Computed values

crystal & case & method & remark & result \\
\hline
amorphous multicomponent oxide with In, Ga and Zn cations in a mole ratio of 4:1:1 & O atom (bonded to 2 In and 1 Ga at 1.90 to 2.07 Å), pristine, quenched model 3 & HSE06 on r²SCAN geometries & such values missed their lab check; a learned potential made the glass & ¹⁷O quadrupolar coupling constant C_Q 5.19 MHz \\
reduced-density amorphous InGaZnO$_4$ (ρ = 5.24 g cm⁻³) & O atom (bonded to 3 In and 1 Zn; 2.65 Å from the defect) at an O vacancy (charge +2; the missing O was bonded to 2 In and 2 Zn; nearest metals Zn at 2.3 Å, Zn at 3.1 Å, In at 3.1 Å and In at 3.2 Å) & HSE06 on r²SCAN geometries & such values missed their lab check; a learned potential made the glass; the sign means little, as η is near 1 & ¹⁷O quadrupolar coupling constant C_Q 2.04 MHz \\
amorphous multicomponent oxide with In, Ga and Zn cations in a mole ratio of 1:4:1 & O atom (bonded to 2 In, 1 Ga and 1 Zn; 3.46 Å from the defect) at an O vacancy (charge +2; the missing O was bonded to 1 In and 2 Ga; nearest metals In at 2.2 Å, Ga at 2.7 Å, Ga at 2.8 Å, In at 3.3 Å and Ga at 3.5 Å) & LAK on r²SCAN geometries & such values missed their lab check; a learned potential made the glass & ¹⁷O quadrupolar coupling constant C_Q -3.68 MHz \\
amorphous In-Ga-Zn oxide (In:Ga:Zn = 10:1:1) & O atom (neighbours In at 2.07 Å (which has 5 O), In at 2.19 Å (5 O), In at 2.29 Å (5 O), In at 2.43 Å (6 O); 3.05 Å from the defect) at an O vacancy holding one H (charge -1; as H on metal; the missing O was bonded to 4 In; nearest metals In at 1.7 Å, In at 1.9 Å, In at 2.2 Å, In at 3.1 Å and In at 3.7 Å) & LAK on r²SCAN geometries & such values missed their lab check; a learned potential made the glass; it may ionize in a larger cell; metals trap two of the electrons, and in HSE06 such forms are almost never as stable as charge +1 & ¹⁷O quadrupolar coupling constant C_Q 2.62 MHz; EFG asymmetry parameter η 0.66 \\
amorphous In-Ga-Zn oxide (In:Ga:Zn = 2:1:2) & O atom (bonded to 2 In, 1 Ga and 1 Zn; 3.47 Å from the defect) at interstitial H (charge -1; as a hydroxyl; nearest metals Ga at 2.3 Å, In at 2.4 Å, In at 2.6 Å, Zn at 2.7 Å and In at 2.9 Å) & HSE06 on r²SCAN geometries & such values missed their lab check; a learned potential made the glass; metals trap two of the electrons, and in HSE06 such forms are almost never as stable as charge +1 & ¹⁷O quadrupolar coupling constant C_Q -3.01 MHz \\
a-InZnO (In:Zn = 5:1) & O atom (bonded to 4 In; 3.09 Å from the defect) at an O vacancy (charge 0; the missing O was bonded to 3 In and 1 Zn; nearest metals In at 1.8 Å, Zn at 2.4 Å, In at 2.6 Å, In at 2.7 Å and In at 3.0 Å) & HSE06 on r²SCAN geometries & such values missed their lab check; a learned potential made the glass; it may ionize in a larger cell & ¹⁷O quadrupolar coupling constant C_Q 2.69 MHz \\
amorphous multicomponent oxide with In, Ga and Zn cations in a mole ratio of 3:1:2 & O atom (bonded to 4 In at 2.06 to 2.36 Å), pristine, quenched model 6 & r²SCAN with semicore states & such values missed their lab check; a learned potential made the glass & ¹⁷O quadrupolar coupling constant C_Q 2.06 MHz \\
amorphous form of Ga$_2$O$_3$ & O atom (bonded to 4 Ga; to 3 Ga without the defect; 3.80 Å from the defect) at an O vacancy (charge +2; the missing O was bonded to 3 Ga; nearest metals Ga at 1.9 Å, Ga at 2.0 Å, Ga at 2.1 Å, Ga at 2.7 Å and Ga at 2.9 Å) & r2SCAN & such values missed their lab check; a learned potential made the glass & ¹⁷O quadrupolar coupling constant C_Q 3.37 MHz; EFG asymmetry parameter η 0.44 \\
amorphous Ga-Zn oxide (Ga:Zn = 1:2) & O atom (bonded to 2 Ga and 1 Zn; to 1 Ga and 2 Zn without the defect; 2.28 Å from the defect) at an O vacancy (charge +2; the missing O was bonded to 2 Ga and 2 Zn; nearest metals Ga at 2.1 Å, Zn at 2.4 Å, Zn at 2.8 Å, Ga at 3.0 Å and Zn at 3.4 Å) & HSE06 on r²SCAN geometries & such values missed their lab check; a learned potential made the glass; includes a lasting rearrangement of the glass; the sign means little, as η is near 1 & ¹⁷O quadrupolar coupling constant C_Q -5.20 MHz \\
amorphous multicomponent oxide with In, Ga and Zn cations in a mole ratio of 2:2:1 & O atom (bonded to 1 In and 2 Ga at 1.80 to 2.10 Å), pristine, quenched model 1 & HSE06 on r²SCAN geometries & such values missed their lab check; a learned potential made the glass & ¹⁷O quadrupolar coupling constant C_Q 5.32 MHz \\
a-InGaO (In:Ga = 1:5) & O atom (of a hydroxyl; neighbours Ga at 2.00 Å (which has 4 O), In at 2.05 Å (6 O); H at 0.979 Å; 0.98 Å from the defect) at interstitial H (charge -1; as a hydroxyl; nearest metals Ga at 2.5 Å, In at 2.6 Å, Ga at 2.7 Å, Ga at 3.0 Å and Ga at 3.1 Å) & HSE06 on r²SCAN geometries & such values missed their lab check; a learned potential made the glass; metals trap two of the electrons, and in HSE06 such forms are almost never as stable as charge +1; the sign means little, as η is near 1 & ¹⁷O quadrupolar coupling constant C_Q 6.23 MHz; EFG asymmetry parameter η 0.97 \\
amorphous multicomponent oxide with In, Ga and Zn cations in a mole ratio of 1:3:2 & O atom (bonded to 2 Ga and 1 Zn; 3.51 Å from the defect) at an O vacancy holding one H (charge -1; as H on metal; the missing O was bonded to 3 Ga; nearest metals Ga at 1.6 Å, Ga at 1.8 Å, Ga at 2.1 Å, Ga at 3.4 Å and Ga at 3.6 Å) & LAK on r²SCAN geometries & such values missed their lab check; a learned potential made the glass; metals trap two of the electrons, and in HSE06 such forms are almost never as stable as charge +1 & ¹⁷O quadrupolar coupling constant C_Q 3.96 MHz \\
amorphous In-Ga oxide (In:Ga = 1:1) & O atom (bonded to 2 In and 2 Ga; 3.70 Å from the defect) at interstitial H (charge -1; as H on metal; nearest metals Ga at 1.8 Å, In at 2.0 Å, In at 2.7 Å, In at 3.1 Å and In at 3.4 Å) & r2SCAN & such values missed their lab check; a learned potential made the glass; usually not the lowest form at this charge; includes a lasting rearrangement of the glass & ¹⁷O quadrupolar coupling constant C_Q 2.45 MHz; EFG asymmetry parameter η 0.49 \\
amorphous multicomponent oxide with In, Ga and Zn cations in a mole ratio of 1:3:6 & O atom (bonded to 1 Ga and 2 Zn; 3.69 Å from the defect) at interstitial H (charge -1; as a hydroxyl; nearest metals Zn at 2.4 Å, Zn at 2.4 Å, Zn at 2.6 Å, Zn at 2.7 Å and In at 2.7 Å) & r2SCAN & such values missed their lab check; a learned potential made the glass; it may ionize in a larger cell; metals trap two of the electrons, and in HSE06 such forms are almost never as stable as charge +1 & ¹⁷O quadrupolar coupling constant C_Q 3.38 MHz; EFG asymmetry parameter η 0.81 \\
amorphous In2O3 & O atom (bonded to 4 In at 2.14 to 2.29 Å), defect-free, quenched sample 3 & r2SCAN & such values missed their lab check; a learned potential made the glass & ¹⁷O quadrupolar coupling constant C_Q -1.94 MHz; EFG asymmetry parameter η 0.21 \\
amorphous multicomponent oxide with In, Ga and Zn cations in a mole ratio of 5:1:6 & O atom (bonded to 2 In and 2 Zn at 1.97 to 2.18 Å), pristine, quenched model 2 & HSE06 on r²SCAN geometries & such values missed their lab check; a learned potential made the glass & ¹⁷O quadrupolar coupling constant C_Q -1.65 MHz \\
amorphous multicomponent oxide with In, Ga and Zn cations in a mole ratio of 1:1:2 & O atom (bonded to 1 In and 3 Zn; 3.79 Å from the defect) at interstitial H (charge -1; as a hydroxyl; nearest metals Zn at 2.3 Å, Zn at 2.4 Å, In at 2.5 Å, Zn at 2.8 Å and Zn at 3.1 Å) & HSE06 on r²SCAN geometries & such values missed their lab check; a learned potential made the glass; metals trap two of the electrons, and in HSE06 such forms are almost never as stable as charge +1 & ¹⁷O quadrupolar coupling constant C_Q 1.68 MHz \\
amorphous multicomponent oxide with In, Ga and Zn cations in a mole ratio of 2:1:1 & O atom (bonded to 3 In and 1 Zn at 2.08 to 2.25 Å), pristine, quenched model 4 & LAK on r²SCAN geometries & such values missed their lab check; a learned potential made the glass & ¹⁷O quadrupolar coupling constant C_Q -2.46 MHz \\
amorphous In-Ga oxide (In:Ga = 3:1) & O atom (neighbours Ga at 2.01 Å (which has 5 O), In at 2.18 Å (6 O), In at 2.18 Å (5 O), In at 2.19 Å (6 O); 3.07 Å from the defect) at an O vacancy (charge +2; the missing O was bonded to 3 In and 1 Ga; nearest metals Ga at 1.9 Å, In at 2.3 Å, In at 2.5 Å, In at 2.5 Å and In at 3.4 Å) & HSE06 on r²SCAN geometries & such values missed their lab check; a learned potential made the glass; includes a lasting rearrangement of the glass; the sign means little, as η is near 1 & ¹⁷O quadrupolar coupling constant C_Q -1.97 MHz; EFG asymmetry parameter η 0.79 \\
amorphous multicomponent oxide with In, Ga and Zn cations in a mole ratio of 3:1:1 & O atom (neighbours Zn at 1.86 Å (which has 3 O), Zn at 1.93 Å (4 O), Zn at 1.94 Å (4 O); 3.38 Å from the defect) at an O vacancy holding one H (charge -1; as H on metal; the missing O was bonded to 2 In and 1 Zn; nearest metals Ga at 1.1 Å, Zn at 1.8 Å, Zn at 2.0 Å, In at 3.3 Å and Zn at 3.4 Å) & HSE06 on r²SCAN geometries & such values missed their lab check; a learned potential made the glass; it may ionize in a larger cell; metals trap two of the electrons, and in HSE06 such forms are almost never as stable as charge +1 & ¹⁷O quadrupolar coupling constant C_Q 3.90 MHz; EFG asymmetry parameter η 0.31 \\
amorphous multicomponent oxide with In, Ga and Zn cations in a mole ratio of 1:1:4 & O atom (bonded to 1 Ga and 3 Zn at 1.90 to 2.13 Å), pristine, quenched model 1 & LAK on r²SCAN geometries & such values missed their lab check; a learned potential made the glass & ¹⁷O quadrupolar coupling constant C_Q -2.10 MHz \\
amorphous In-Ga-Zn oxide (In:Ga:Zn = 4:2:3) & O atom (bonded to 3 In at 2.10 to 2.13 Å), defect-free, quenched sample 1 & r2SCAN & such values missed their lab check; a learned potential made the glass & ¹⁷O quadrupolar coupling constant C_Q 4.34 MHz; EFG asymmetry parameter η 0.11 \\
a-GaZnO (Ga:Zn = 5:1) & O atom (bonded to 3 Ga; 3.08 Å from the defect) at an O vacancy holding one H (charge +1; as H on metal; the missing O was bonded to 3 Ga; nearest metals Ga at 1.8 Å, Ga at 2.0 Å, Ga at 2.0 Å, Zn at 3.2 Å and Ga at 3.4 Å) & r2SCAN & such values missed their lab check; a learned potential made the glass; includes a lasting rearrangement of the glass & ¹⁷O quadrupolar coupling constant C_Q 5.40 MHz; EFG asymmetry parameter η 0.69 \\
a-GaZnO (Ga:Zn = 2:1) & O atom (bonded to 3 Ga; 2.83 Å from the defect) at an O vacancy (charge +2; the missing O was bonded to 3 Ga; nearest metals Ga at 2.2 Å, Ga at 2.2 Å, Ga at 2.8 Å, Ga at 3.3 Å and Zn at 3.4 Å) & LAK on r²SCAN geometries & such values missed their lab check; a learned potential made the glass; includes a lasting rearrangement of the glass & ¹⁷O quadrupolar coupling constant C_Q 6.17 MHz \\
amorphous In-Ga-Zn oxide (In:Ga:Zn = 1:2:1) & O atom (bonded to 3 Ga at 1.85 to 2.03 Å), defect-free, quenched sample 1 & r2SCAN & such values missed their lab check; a learned potential made the glass & ¹⁷O quadrupolar coupling constant C_Q 5.09 MHz; EFG asymmetry parameter η 0.24 \\
amorphous multicomponent oxide with In, Ga and Zn cations in a mole ratio of 2:1:3 & O atom (bonded to 1 In, 1 Ga and 1 Zn; 2.63 Å from the defect) at an O vacancy holding one H (charge +1; as H on metal; the missing O was bonded to 1 In, 2 Ga and 1 Zn; nearest metals Ga at 1.8 Å, Zn at 2.0 Å, Ga at 2.3 Å, In at 2.6 Å and In at 3.3 Å) & LAK on r²SCAN geometries & such values missed their lab check; a learned potential made the glass; the sign means little, as η is near 1 & ¹⁷O quadrupolar coupling constant C_Q -4.62 MHz \\
a-InZnO (In:Zn = 1:3) & O atom (bonded to 1 In and 3 Zn; 3.80 Å from the defect) at interstitial H (charge -1; as H on metal; nearest metals Zn at 1.6 Å, Zn at 1.8 Å, In at 2.2 Å, Zn at 2.6 Å and Zn at 3.4 Å) & HSE06 on r²SCAN geometries & such values missed their lab check; a learned potential made the glass; usually not the lowest form at this charge; includes a lasting rearrangement of the glass & ¹⁷O quadrupolar coupling constant C_Q 4.29 MHz \\
a-InZnO (In:Zn = 1:2) & O atom (bonded to 1 In and 2 Zn; 2.69 Å from the defect) at interstitial H (charge -1; as a hydroxyl; nearest metals Zn at 2.3 Å, Zn at 2.6 Å, Zn at 2.6 Å, Zn at 2.6 Å and Zn at 2.7 Å) & LAK on r²SCAN geometries & such values missed their lab check; a learned potential made the glass; it may ionize in a larger cell; metals trap two of the electrons, and in HSE06 such forms are almost never as stable as charge +1 & ¹⁷O quadrupolar coupling constant C_Q 3.48 MHz \\